DFT-r2SCAN predicts that one C atom captured by the Mo monovacancy in MoP (P-6m2) (C coordinated by 3 P and 1 Mo, vacancy formation energy included, C referenced to diamond and removed Mo to elemental Mo) (remark: not checked against measurements) has a solution energy without ZPE correction of 4.47 eV.
HSE06-D3(BJ)//r2SCAN+rVV10 with a ωB97M-V cluster correction gives the reaction O-H* + GeCl4 + MeNH2 → O-GeCl3* + MeNH2·HCl (first ligand exchange) on (101) surface of α-cristobalite SiO2 with 4.9 Q³ silanols per nm² (1.63 nm² surface cell) (remark: r2SCAN+rVV10 missed its lab check on barriers) an Ea (from the adsorbed state) of 0.41 eV, an energy of the transition state with respect to the infinitely separated reactants of -1.00 eV, a reverse barrier from the adsorbed products of 0.94 eV and an overall ΔE‡ including the desorption step (greatest rise from any state to any that follows it) of 1.48 eV.
r2SCAN on r2SCAN+rVV10 geometries gives a Si atom (bonded to 3 H and N) of intact adsorbed SiH3(NMe2) on 0.5 ML O(3-fold hollow)/Mo(110)-(2×1) (surface coverage 0.89 nm⁻²) (remark: at best metastable, as a reacted form is lower) a Bader atomic charge q(Si) in the electronic ground state of 2.68 e, a Si Bader charge (core-hole state, incl. hole charge) of 1.82 e and a number of electrons gained by the adsorbate on core-hole formation from Bader analysis, which overestimates the charge transfer of 0.57.
DLPNO-CCSD(T)/CBS//B3LYP-D4 plus ωB97M-V/SMD solvation predicts that aqueous acid attack by H3O⁺ on cluster-modeled SiO2 (Si(OSiH3)2F-OSiH3) with hydrolytic Si-O bond rupture (1 M etchant, 3 more waters treated explicitly, associative channel) (remark: this method missed its lab check; probably too high, as the hydronium must stay beside the bond) has a decadic logarithm of the Eyring–Polanyi rate per bond in s⁻¹ at 25 °C with etchant at 1 mol dm⁻³ of -5.4.
DFT-HSE06 predicts that a N_i-Zr_Al pair in wurtzite AlN (charge +1, spin 1/2, about C1 symmetry, nucleus: N with 4 Al at 1.86 to 1.90 Å, 3.73 Å from the atom with the most spin) has a p-projected spin magnetization within the atom's PAW sphere of 0.018 electrons.
harmonic transition-state theory on RPBE//rev-vdW-DF2 gives SiI2N(CH3)2* → N(CH3)2* + SiI2* on Si-terminated Mo5Si3(110) a log₁₀ of the forward rate constant kf (s⁻¹) at 200 °C of 10.7, a log₁₀ of the forward rate constant kf (s⁻¹) at 300 °C of 11.2, a log₁₀ of the forward rate constant kf (s⁻¹) at 400 °C of 11.6 and a log10 of the backward rate constant in site⁻¹ s⁻¹ at 300 °C and unit coverages of 3.7.
PBEsol on r2SCAN geometries predicts that Hf interstitial in a-Ru50Zr50 (atom relaxed after insertion at the largest voids, unweighted mean over sites) (remark: not checked against measurements; a learned potential made the glass; other atoms move most in some hops) has a saddle-point energy of the lowest-barrier hop relative to bulk Hf of 1.04 eV.
DD-r2SCAN gives the Sb_Si defect in sinoite (Si2N2O) (overall spin moment 0 μB when the defect charge is -1, 1 μB when it is -2) (remark: one charge is never the lowest (negative U); the same atoms are lower as another defect; such values missed their lab check) a vertical optical transition energy for electron ionization at q = -2 of 3.07 eV and a vertical emission energy for radiative hole capture at charge state -2 of 4.98 eV.
RPBE//rev-vdW-DF2 gives CH3 on Si-terminated NiSi2(111) with 5.2 preadsorbed CH2CHCH2 per nm² (1.15 nm² surface supercell) (remark: the same calculation in rev-vdW-DF2 missed its lab check on clean surfaces; the surface itself rearranges; the layer has a lower arrangement that the search missed; the search may have missed a lower arrangement of the layer) an Ead (negative = bound) of -1.67 eV and a change in adsorption energy relative to the clean surface (positive = weaker binding) of 0.62 eV.
DFT-r2SCAN predicts that an In atom (bonded to 5 O; 2.69 Å from the defect) at interstitial H (charge -1; as a hydroxyl; nearest metals Ga at 2.4 Å, Ga at 2.5 Å, In at 2.6 Å, In at 2.7 Å and Zn at 3.2 Å) in amorphous In-Ga-Zn oxide (In:Ga:Zn = 3:1:2) (remark: not checked against measurements; a learned potential made the glass; it may ionize in a larger cell; metals trap two of the electrons, and in HSE06 such forms are almost never as stable as charge +1; without the cell's charged background, about 0.2 eV higher per unit of positive charge; with the core hole its sign may differ) has an initial-state In 1s core-level binding energy shift relative to the In average in the defect-free film of 0.34 eV and a defect-induced initial-state shift in the In 1s binding energy of the same atom of -0.07 eV.
optB88-vdW//rev-vdW-DF2 gives the reaction Ru(PhEt)(chd)* + O* → Ru(cyclo[CH2CHCHCHCHCH])(PhEt)* + OH* on Ru(10-15) precovered with 5.9 O per nm² (1.69 nm² cell, PhEt: ethylbenzene, chd: 1,3-cyclohexadiene) (remark: the same calculation in rev-vdW-DF2 missed its lab check on clean surfaces' barriers; a bond is so stretched that an adsorbate may be little more than its pieces; the layer rearranges into a higher form than its reference, and a lower one may exist; the barrier may be far too high, as the path may not begin at the reactant's lowest pose; the search may have missed a lower arrangement of the layer; a lower path, on which other bonds change too, may exist; only an estimate, as no saddle converged) an activation energy Ea (reference: reactants adsorbed separately) of 1.36 eV.
HSE06 on r2SCAN geometries gives Ge interstitial at the Lomer dislocation in Ge (Fd-3m) (Burgers vector 1/2⟨110⟩, line along ⟨110⟩, glide plane (001), core structure: 5/7 ring, one defect per 16.1 Å of line) (remark: the same calculation in r2SCAN missed its lab check in Si; an electronic state is unsure; the crystal between the cell's cores is strongly sheared) a defect–dislocation binding energy at EF = EV + 0.05 eV, positive for attraction of 1.58 eV and a defect–dislocation binding energy at EF = EV + 0.14 eV, positive for attraction of 1.76 eV.
DFT-r2SCAN gives an O atom (bonded to 2 In and 1 Ga; 3.19 Å from the defect) at an O vacancy holding two H (charge +2; as one H on metal and a hydroxyl; the missing O was bonded to 2 In and 2 Ga; nearest metals Ga at 1.9 Å, In at 2.2 Å, In at 2.3 Å, Ga at 3.3 Å and Ga at 3.5 Å) in amorphous In-Ga oxide (In:Ga = 2:1) (remark: not checked against measurements; a learned potential made the glass; without the cell's charged background, about 0.2 eV higher per unit of positive charge; with the core hole its sign may differ) an initial-state O 1s core-level binding energy shift relative to the O average in the defect-free film of -0.51 eV and a defect-induced initial-state shift in the O 1s binding energy of the same atom of 0.04 eV.
DFT-r2SCAN gives GaAlAs2 (space group P-4m2) in which Se replaces 3.12% of the As atoms (6.8×10²⁰ cm⁻³) (periodically doped ordered alloy, neutral impurities, r2SCAN cell parameters from before doping, excluding SOC) (remark: the same calculation in HSE06 missed its lab check) a computed Δ(EC − EV) of the pristine host with the same density n of jellium-compensated electrons of -0.003 eV.
r2SCAN+rVV10 gives polar orthorhombic (Pca21) ZrO2 with Ti on 12.5% of the cation sites ((111) film at +2% biaxial strain, one quasi-random Zr28Ti4O64 cell, uniform polarization reversal through the tetragonal structure) (remark: not checked against measurements; the polar phase is strongly distorted) a ΔEsw (switching barrier) of 30.2 meV per formula unit, an energy difference between the reversed and initial states at fixed dopant positions of 14.4 meV per formula unit, a spontaneous polarisation along c, taken as half the switched charge of 39.5 μC/cm² and an out-of-plane Ps of 22.6 μC/cm².
DFT-HSE06 gives the Ir_i defect in m-HfO2 (charge 0, spin 1/2, about C1 symmetry, nucleus: Hf with 7 O at 2.09 to 2.27 Å and 1 Ir at 2.55 Å, 2.55 Å from the atom with the most spin) (remark: this charge is never the stable one) a ∫(ρ↑ − ρ↓) dV over the atom's Voronoi cell of 0.065 electrons, a site-projected net spin of s character (PAW sphere) of 0.001 electrons, a p-projected spin magnetization within the atom's PAW sphere of 0.003 electrons and a d-orbital spin population in the atom's PAW sphere of 0.051 electrons.